DFT results

HSE06 gives the ordered RbCl₀.₂I₀.₈(100) surface in No. 71 (10.0 Å film) an electron affinity χ of 1.53 eV.

mBEEF predicts that RaIrPtSe₂O₄ in No. 5 (remark: doubtful: it includes the strain energy of another functional's geometry) has a formation enthalpy of -0.89 eV atom⁻¹.

r2SCAN predicts that a N dopant on an O site (site 1 of 3) in V₂O₅ in No. 43 (10% N) has a ⟨dNN⟩ (dopant site, 2-fold coordination) of 1.823 angstrom.

r2SCAN predicts that the Ti₄Ga₅Sn(110) surface in No. 83 (4.5 Å film) has a surface energy per unit area of 1.98 J/m^2.

MACE-MPA-0 (machine-learned potential) predicts that ordered PdPtSi₀.₇₅Ge₀.₂₅ in No. 107 has a V/N of 15.5 Å3/atom.

PBEsol predicts that a neutral Pu vacancy in PuNi2Si2 in I4/mmm (40-atom cell) has an average outward movement of the atoms coordinating the defect site of -0.015 angstrom and a max. displacement of host atoms of 0.040 angstrom.

HSE03 predicts that Ca₆GaAu₇ in No. 1 (far pair) has a density of states within about 0.4 eV of the Fermi energy of 0.421 states/eV per atom.

PBEsol predicts that a neutral Hf-site vacancy (17-fold site) in Hf₃Cu₆Ga₅ in No. 12 (28-atom cell, from the pure elements) has an E_form of 3.06 eV.